Compound & Space group & System & Functional & Result \\
\hline
Ir$_{7}$Zr & Fm$\bar{3}$m, #225 & - & DFT-PBEsol & V/N 14.6 A^3/atom \\
MgS$_{3}$Te$_{3}$Zn$_{5}$ & P3m1, #156 & uniaxially strained by -0.75% along [11$\bar{2}$0] & DFT-PBEsol & calculated direct gap E$_{g}$,dir 0.376 eV \\
beta-SSn & Cmcm, #63 & (001) in-plane biaxial strain of +2% & DFT-r2SCAN & strain energy 3.189 meV per atom; mean in-plane stress σ$_{∥}$ (positive = tensile) 1.035 GPa \\
LaNaO$_{6}$Sn$_{2}$ & P4/mmm, #123 & - & DFT-r2SCAN & formation energy per atom -2.36 eV atom⁻¹ \\